Computed values

Within PET-OMat-S (machine-learned potential), Pt<sub>Au</sub> in cubic AuRhNb<sub>6</sub> in Pm-3, no. 200 (1 in 4) is found to have a substitution energy of -1.4 eV.
Within r²SCAN, Cd substituting for Al (site 2 of 4) in Al4HfZr2C6 in R3m (1 in 16) is found to have a substitution energy of 3.4 eV.
Within AM05, F substituting for O (site 7 of 7) in La2Zr2GeO9 in C2/m (1 in 18) (remark: doubtful: it includes the strain energy of another functional's geometry) is found to have a substitution energy of 0.8 eV.
Au substituting for Ir in Hf3Ir2CuAl3 in P31m (1 in 6) was studied in LDA (remark: doubtful: it includes the strain energy of another functional's geometry), where its substitution energy equals 0.9 eV.